LDA gives a sheet of CdI2-type GeI2 [P-3m1] (2 layers) an EA of 3.90 eV.

r²SCAN predicts that rhombohedral Hf₂CN [R-3m, No. 166] has an average volume per atom of 12.0 Å3/atom.

PET-OMat-S (machine-learned potential) gives FePd2Ni4 [C2/m] (remark: without LO-TO splitting) a highest phonon wavenumber at q = 0 (without LO–TO splitting) of 265 cm-1.

PBE predicts that tin-site antimony in 2H-tin disulfide [P-3m1, No. 164] (1/9 substitution) (remark: doubtful: it includes the strain energy of another functional's geometry) has a substitutional energy of 0.97 eV.